When the Mg-Nd-Y-Cr compound Mg3Nd3Y7Cr in P6_3/mmc is calculated with GGA-PBE, the formation energy is 0.05 eV per atom. We ran GGA-PBEsol on the gold antimonide Au5Sb in R32 (remark: doubtful: it includes the strain energy of another functional's geometry) and found that its formation energy is 0.03 eV per atom. We ran r2SCAN meta-GGA on the magnesium lanthanum titanium oxide MgLa2TiO6 in P4/mmm and found that its formation energy is -3.53 eV per atom. When CoNiGeSi in P2_1/m is calculated with GGA-PBEsol (remark: doubtful: it includes the strain energy of another functional's geometry), the formation energy is -0.47 eV per atom. We ran GGA-PBEsol on K2PbSnIBr5 in Pmmm and found that its formation energy is -1.23 eV per atom. When LiLaZrTiO6 in P2/m is calculated with GGA-PBE, the formation energy is -3.07 eV per atom. We ran DFT-LDA on Pt2PdNiSi4 in Pm and found that its formation energy is -0.66 eV per atom. We ran GGA-PBE on In2GaNSb2 in P3m1 and found that its formation energy is 0.21 eV per atom.